C6H6CdINO3 (P-1), electrons as charge carriers / r²SCAN + SOC (remark: The electrons are so heavy that they may hop rather than move in bands, which the calculation assumes) / thermoelectric power at 900 K and a carrier density of 1e+18 cm⁻³: -753 μV K⁻¹ / thermoelectric power at 900 K and a carrier density of 1e+19 cm⁻³: -554 μV K⁻¹ / thermoelectric power at 900 K and a carrier density of 1e+20 cm⁻³: -356 μV K⁻¹ / thermoelectric power at 900 K and a carrier density of 1e+21 cm⁻³: -153 μV K⁻¹
HgZnTe2 (P-4m2), holes / HSE06 + SOC / thermoelectric power at 900 K and a carrier density of 1e+18 cm⁻³: 462 μV K⁻¹ / thermoelectric power at 900 K and a carrier density of 1e+19 cm⁻³: 388 μV K⁻¹ / thermoelectric power at 900 K and a carrier density of 1e+20 cm⁻³: 210 μV K⁻¹ / thermoelectric power at 900 K and a carrier density of 1e+21 cm⁻³: 79 μV K⁻¹
KLiSi2O5 (P21), electrons / r²SCAN + SOC / thermoelectric power at 900 K and a carrier density of 1e+18 cm⁻³: -550 μV K⁻¹ / thermoelectric power at 900 K and a carrier density of 1e+19 cm⁻³: -353 μV K⁻¹ / thermoelectric power at 900 K and a carrier density of 1e+20 cm⁻³: -168 μV K⁻¹
Ga8As7N (F-43m), electrons as charge carriers / r²SCAN + SOC (remark: The undoped crystal's own electrons and holes change the coefficient by 10 μV/K or more up to 10²⁰ per cm³ at 300 K, up to 10²⁰ at 600 K and up to 10²⁰ at 900 K, and the second set's often at heavier doping and lower temperature too. Those values, of which some even have their sign reversed, hang on the overlap, and on giving electrons and holes the same relaxation time. r2SCAN can close a real gap. HSE06 gives these bands no gap) / thermoelectric power at 900 K and a carrier density of 1e+18 cm⁻³: 6 μV K⁻¹ / thermoelectric power at 900 K and a carrier density of 1e+19 cm⁻³: 3 μV K⁻¹ / thermoelectric power at 900 K and a carrier density of 1e+20 cm⁻³: -26 μV K⁻¹ / thermoelectric power at 900 K and a carrier density of 1e+21 cm⁻³: -37 μV K⁻¹
Na3BO3 (P2_1/c), hole transport / r²SCAN + SOC (remark: The holes are so heavy that they may hop rather than move in bands, which the calculation assumes) / thermoelectric power at 900 K and a carrier density of 1e+18 cm⁻³: 861 μV K⁻¹ / thermoelectric power at 900 K and a carrier density of 1e+19 cm⁻³: 662 μV K⁻¹ / thermoelectric power at 900 K and a carrier density of 1e+20 cm⁻³: 464 μV K⁻¹ / thermoelectric power at 900 K and a carrier density of 1e+21 cm⁻³: 265 μV K⁻¹
Bi2Ge2O7 (C2/m), hole transport / r²SCAN + SOC / thermoelectric power at 900 K and a carrier density of 1e+18 cm⁻³: 722 μV K⁻¹ / thermoelectric power at 900 K and a carrier density of 1e+19 cm⁻³: 524 μV K⁻¹ / thermoelectric power at 900 K and a carrier density of 1e+20 cm⁻³: 327 μV K⁻¹ / thermoelectric power at 900 K and a carrier density of 1e+21 cm⁻³: 146 μV K⁻¹
Nd2HgO4 (C2/m), electrons as charge carriers / HSE06 / thermoelectric power at 900 K and a carrier density of 1e+18 cm⁻³: -660 μV K⁻¹ / thermoelectric power at 900 K and a carrier density of 1e+19 cm⁻³: -462 μV K⁻¹ / thermoelectric power at 900 K and a carrier density of 1e+20 cm⁻³: -265 μV K⁻¹ / thermoelectric power at 900 K and a carrier density of 1e+21 cm⁻³: -79 μV K⁻¹
ZrSnO4 (C2/c), electrons as charge carriers / r²SCAN + SOC / thermoelectric power at 900 K and a carrier density of 1e+18 cm⁻³: -714 μV K⁻¹ / thermoelectric power at 900 K and a carrier density of 1e+19 cm⁻³: -516 μV K⁻¹ / thermoelectric power at 900 K and a carrier density of 1e+20 cm⁻³: -323 μV K⁻¹ / thermoelectric power at 900 K and a carrier density of 1e+21 cm⁻³: -151 μV K⁻¹